Computed values

| compound | symmetry | case | method | remark | result |
|---|---|---|---|---|---|
| SiOCH model surface of methylated a-SiO2 (2.8 Si-CH3/nm², 1.4 OH/nm²) | - | reaction [CHO2]* + Ru(EtCp)2 → EtCp* + [CHO2]Ru(EtCp) (Ru(EtCp)2 = bis(ethylcyclopentadienyl)ruthenium) at a full inhibitor layer of HCOOH (bound by HCOOH + OH* → CHO2* + H2O; 1.4 per nm²), 1.45 nm² of surface per supercell | optB88-vdW//r2SCAN+rVV10 | not checked against measurements; one patch of a glass that a learned potential made; the slab may have a lower form | reaction energy with the products still adsorbed, referenced to the separated reactants 1.35 eV; overall reaction energy, separated reactants to separated products 2.39 eV |
| Ta | Im-3m, No. 229 | DFT-r2SCAN optimised crystal structure | HSE06 + Boltzmann transport with a constant mean free path | not checked against measurements | relative resistivity change in a transverse magnetic field (orbital effect, averaged over three axes, B times mean free path of 100 T nm) 0.15 %; relative resistivity change in a transverse magnetic field (orbital effect, averaged over three axes, B times mean free path of 1000 T nm) 9.0 %; ordinary (orbital) longitudinal magnetoresistance averaged over three axes at a field–mean-free-path product of 100 T nm 0.060 %; ordinary (orbital) longitudinal magnetoresistance averaged over three axes at a field–mean-free-path product of 1000 T nm 2.3 % |